DFT results

Calculations on F on O's site in amorphous InGaZnO4 of low density (5.24 g/cm³) (at an O site originally bonded to Ga at 1.81 Å, Ga at 1.86 Å, Zn at 2.00 Å) with DD-PBE0 (remark: a learned potential made the glass; not checked against measurements; one site in one model) yield an incorporation energy of ½F2 into the O vacancy (initial charge 0, final charge +1, Fermi energy at the CBM, negative if exothermic) of -4.01 eV and an incorporation energy of ½F2 into the O vacancy (initial charge +2, final charge +1, Fermi energy at the CBM, negative if exothermic) of -6.20 eV.

With HISS, we obtain for nitrogen incorporated in place of oxygen in an amorphous oxide of In, Ga and Zn in the atomic ratio 3:2:1 (O site, originally CN = 4 with r(Ga–O) = 1.85, 1.97 Å and r(In–O) = 2.25, 2.63 Å) (remark: a learned potential made the glass; not checked against measurements, and a related check on crystals missed; one site in one model; includes a lasting rearrangement of the glass) an incorporation energy of ½N2 into the O vacancy (initial charge 0, final charge -1, Fermi energy at the CBM, negative if exothermic) of -0.89 eV and an incorporation energy of ½N2 into the O vacancy (initial charge +2, final charge -1, Fermi energy at the CBM, negative if exothermic) of -1.20 eV.